Simulation summary

crystal & space group & system & method & remark & result \\
\hline
free-standing (100) slab of antipolar orthorhombic (Pbca) HfO$_2$ with 6 cation layers & - & indices referred to a 10.0 × 5.2 × 5.0 Å cell, 1 × (2 N substituting for 3 O) per 26 Å² surface cell on each side & HSE06 on r²SCAN+rVV10 geometries & this method missed its lab check; the k-mesh can miss a band edge & mean bulk-based ionization potential (IP) of the top and bottom surfaces 8.41 eV \\
dissociation of adsorbed CH$_3$CH(CH$_3$)NCCHNC(CH)CH$_3$ into adsorbed CH$_3$CH(CH$_3$)NCCHNC(C)CH$_3$ and H on the Al/Co-terminated CoAl(110) surface & - & - & harmonic transition-state theory on optB88-vdW//rev-vdW-DF2 & the same calculation in rev-vdW-DF2 missed its lab check on barriers; the program warned about an electronic state & log10(k$_f$/s⁻¹) at 200 °C 6.5; log10(k$_f$/s⁻¹) at 300 °C 7.7; log10(k$_f$/s⁻¹) at 400 °C 8.5 \\
amorphous In-Ga-Zn oxide (In:Ga:Zn = 2:1:2) & - & O atom (bonded to 1 In, 1 Ga and 1 Zn at 1.83 to 2.15 Å), defect-free, quenched sample 2 & r2SCAN meta-GGA & such values missed their lab check; a learned potential made the glass & ¹⁷O C_Q 5.01 MHz; asymmetry parameter η of the electric field gradient tensor 0.13 \\
alpha-quartz silicon dioxide & - & platinum on the silicon site, global-minimum configuration found for each charge state & DD-r²SCAN & the supercell may bias an open shell's anisotropy; not checked against measurements & formation energy sensitivity to equibiaxial tensile strain in the (001) plane for the defect with charge 0, ∂E$_{form}$/∂ε -71 meV/%; rate of change of the formation energy with uniaxial-stress tensile strain along [100], q = 0, lowest value over orientations -44 meV/%; strain derivative of the defect formation energy for uniaxial stress along [100] (tensile strain positive), charge state 0, maximum over defect orientations -5 meV/% \\
the second transition state in the aqueous cleavage of the Sn-O bond of Sn(OH)3-OSn(OH)3 (a cluster model of SnO2) by HBr & - & 3 further explicit waters, etchant at 1 mol/L, its parts already together, a path on which the metal first binds the new group; at this point: Sn-O breaks & ωB97M-V/SMD//B3LYP-D4 & - & Wiberg index of the scissile Sn–O bond to the leaving group 0.05; IAO charge on the central Sn atom 1.80 e; IAO atomic charge on the departing O atom -0.90 e \\
(111) face of bare copper & - & ordered monolayer of the amine C18H39N (R-NH2 → RNH2*, R = octadecyl), areal density 3.64 nm⁻², 1-molecule supercell & optB88-vdW on rev-vdW-DF2 geometries & this kind of calculation missed its lab check; such changes were mostly too negative; noisy by about 0.05 eV & change in work function after coating (Δφ) -2.33 eV \\
Mn–Fe pair (neutral atoms, isolated) & - & putative electronic ground state & scalar-relativistic r²SCAN & - & highest occupied one-electron energy level at an internuclear separation of 1.1 Å -3.64 eV; highest occupied one-electron energy level at an internuclear separation of 1.2 Å -3.70 eV; highest occupied one-electron energy level at an internuclear separation of 1.3 Å -3.74 eV; highest occupied one-electron energy level at an internuclear separation of 1.4 Å -2.64 eV; highest occupied one-electron energy level at an internuclear separation of 1.5 Å -3.03 eV; highest occupied one-electron energy level at an internuclear separation of 1.6 Å -3.23 eV \\
CH$_2$CNH on the Ni/Si-terminated (111) surface of NiSi & - & - & optB88-vdW//rev-vdW-DF2 & the same calculation in rev-vdW-DF2 missed its lab check on binding energies & adsorption Gibbs free energy ΔG$_{ads}$(T, p) at T = 200 °C and p = 10 Pa, harmonic approximation -1.12 eV; adsorption Gibbs free energy ΔG$_{ads}$(T, p) at T = 300 °C and p = 10 Pa, harmonic approximation -0.83 eV; adsorption Gibbs free energy ΔG$_{ads}$(T, p) at T = 400 °C and p = 10 Pa, harmonic approximation -0.54 eV \\
borosilicate glass with 4 B per 15 Si and one extra Cu atom & - & charge state q = +1, lowest-energy site per supercell, averaged over supercells & r2SCAN meta-GGA & the glass is a bond-switching model & Bader effective charge of Cu, positive for electron loss 0.74 e; M$_{tot}$ 0 μB \\
amorphous InGaZnO_x (In/Ga/Zn molar ratio 1/3/6) & - & O atom (bonded to 1 In, 2 Ga and 1 Zn at 1.81 to 2.32 Å), sample 2, generated by quenching, no defect introduced & r2SCAN meta-GGA & such values missed their lab check; a learned potential made the glass & ¹⁷O C_Q -4.25 MHz; asymmetry parameter η of the electric field gradient tensor 0.66 \\
am-InGaZnO$_4$ with a surface OH concentration of 6.9 per nm² & - & surface Ga atom (bonded to 4 O, and to Cl of the adsorbate; 1.0 Å below the adsorbate-free surface's top heavy atom) beside the adsorbed product of the step O-H* + HfCl4 → O-HfCl3* + HCl, coverage 0.86 × 10¹⁴ cm⁻² & PBEsol ΔSCF on r²SCAN+rVV10 geometries & its lab check passed, but had no case like this; one small patch, and a learned potential made the glass; the surface is metastable, as it has a lower form; the product may have lower forms & ΔBE(Ga 2p3/2) vs. the substrate peak 0.83 eV \\
amorphous InGaZnO_x (In/Ga/Zn molar ratio 10/1/1) & - & In atom (bonded to 6 O; 3.52 Å from the defect) at an O vacancy (charge 0; the missing O was bonded to 3 In; nearest metals In at 1.9 Å, In at 2.0 Å, In at 2.3 Å, In at 3.5 Å and In at 3.8 Å) & r2SCAN meta-GGA & such values missed their lab check, which had only other elements; a learned potential made the glass; it may ionize in a larger cell & ¹¹⁵In quadrupolar coupling constant C_Q -65 MHz; asymmetry parameter η of the electric field gradient tensor 0.65 \\
regular O atom near the interface of amorphous Al2O3 on ZnO(11-20) & - & 3.1 Å into the amorphous Al2O3 from interface 1, total charge +1, reaction: O-H → H on another O, sought towards the channel's middle & HSE06 + transition-state theory with a kT/h prefactor & one path at one site in one model; not checked against measurements & log10 k$_f$ (k$_f$ in s⁻¹, ZPE-corrected) at 125 °C -0.1; log10 k$_f$ (k$_f$ in s⁻¹, ZPE-corrected) at 400 °C 5.5; log10 of the ZPE-corrected reverse rate constant in s⁻¹ at 125 °C 5.0; log10 of the ZPE-corrected reverse rate constant in s⁻¹ at 400 °C 8.5 \\
the aqueous cleavage of the Si-O bond of Si(CH3)3-OSiH3 (a cluster model of a low-k organosilicate) by acid hydrolysis with H3O⁺ & - & 3 further explicit waters, etchant at 1 mol/L, direct path with no adduct & r²SCAN-D4/SMD//B3LYP-D4 & this method missed its lab check; probably too high, as the hydronium must stay beside the bond & complexation free energy at 25 °C (reactant complex minus separated reactants) 34.1 kJ mol⁻¹; Gibbs energy at 25 °C of the activated complex (forming Si···O, breaking Si···O, transfer of 2 H) minus that of the isolated reactants 101.2 kJ mol⁻¹; G$_{rel}$ of the product complex (25 °C, reference: infinitely separated reactants) 44.8 kJ mol⁻¹ \\
gas-phase SiFBr$_2$I fragmenting into SiFBrI and atomic bromine & - & - & r²SCAN-D4//ωB97X-D3(BJ) & not checked against measurements & bond strength (BDE, 0 K) 3.77 eV \\
gas-phase TaOCl$_3$ fragmenting into TaOCl$_2$ and atomic chlorine & - & - & r²SCAN-D4//ωB97X-D3(BJ) & not checked against measurements & bond strength (BDE, 0 K) 4.93 eV \\
amorphous InGaZnO_x (In/Ga/Zn molar ratio 5/1/3) & - & Zn atom (bonded to 3 O; to 4 O without the defect; 1.67 Å from the defect) at an O vacancy (charge 0; the missing O was bonded to 1 Ga and 2 Zn; nearest metals Ga at 1.6 Å, Zn at 1.7 Å, Zn at 1.7 Å, Zn at 3.0 Å and Zn at 3.2 Å) & HSE06 on r²SCAN geometries & such values missed their lab check; a learned potential made the glass & ⁶⁷Zn quadrupolar coupling constant C_Q -14.0 MHz \\
Cl atom loss from gas-phase SiH$_2$FCl⁻ to give SiH$_2$F⁻ & - & - & ωB97M-V//ωB97X-D3(BJ) & not checked against measurements; the ion is at best metastable & energy of dissociation at 0 K 3.19 eV \\
lone Rh atom on substrate-free pristine single-layer graphene & - & - & HSE06+rVV10 on r²SCAN+rVV10 geometries & the same calculation in r2SCAN+rVV10 missed its lab check & binding strength at the deepest site, measured from the isolated atom (positive if bound) 1.27 eV; saddle-point energy for permeation relative to the free atom 8.06 eV \\
amorphous Si$_3$N$_4$ with surface densities of 4.3 NH$_2$ and 4.3 NH per nm² & - & reaction Mo(CO)6 → MoC6O6(NH2)* (in which the surface's Si-N bond parts, with what it took from the surface in brackets) at a full inhibitor layer of butanal (bound by butanal → C4H8O*; 0.9 per nm²), simulation cell cross-section 1.16 nm² & HSE06-D3(BJ)//r²SCAN+rVV10 & not checked against measurements; its edge-sharing tetrahedra may be unusually reactive; one patch of a glass that a learned potential made; the slab has a lower form & reaction energy to the adsorbed products, relative to the separated reactants -0.64 eV \\
amorphous Al$_2$O$_3$ film surface with an areal OH density of 7.2/nm² & - & reaction O-H* + MoCl5 → O-MoCl4* + HCl at a full inhibitor layer of pyrrole (bound by pyrrole + OH* → C4H4N* + H2O; 2.7 per nm²), less one molecule per cell,, simulation cell cross-section 1.11 nm² & HSE06-D3(BJ)//r²SCAN+rVV10 & not checked against measurements; an unconfirmed saddle; its electronic state is in doubt; one patch of a glass that a learned potential made; the slab has a lower form & energy barrier with respect to the adsorbed state 0.75 eV \\
reaction [Ru(H$_2$O)$_6$]³⁺ + CH$_3$S⁻ ⇌ [Ru(CH$_3$S)(H$_2$O)$_5$]²⁺ + H$_2$O in aqueous solution & - & ligand, in any protonation state: methanethiolate & PBE0-D3(BJ)/SMD//B3LYP-D4 with 12 explicit outer waters & the same calculation in ωB97M-V/SMD missed its lab check; the method's mean absolute error on like measurements is 2.2 log units; a structure keeps a stray imaginary mode & decadic logarithm of the complexation constant at 25 °C 18.3 \\
Al3Sc & Pm-3m & randomly placed interstitial H atoms, 12.0 per 100 lattice sites, begun on the site that a learned potential chose & DFT (PBEsol) & the interstitials may not be on their most stable site & closest H···H contact 2.06 Å; d$_{min}$(H–Sc) 1.90 Å; d$_{min}$(H–Al) 1.80 Å; closest Sc···Sc contact 3.94 Å; d$_{min}$(Sc–Al) 2.70 Å; closest Al···Al contact 2.68 Å \\
amorphous InGaZnO_x (In/Ga/Zn molar ratio 3/2/1) & - & O atom (bonded to 2 Ga and 2 Zn; 3.02 Å from the defect) at interstitial H (charge -1; as a hydroxyl; nearest metals Zn at 2.6 Å, Ga at 2.6 Å, In at 2.8 Å, Ga at 2.9 Å and Zn at 3.3 Å) & HSE06 on r²SCAN geometries & such values missed their lab check; a learned potential made the glass; metals trap two of the electrons, and in HSE06 such forms are almost never as stable as charge +1; includes a lasting rearrangement of the glass & ¹⁷O C_Q -3.31 MHz \\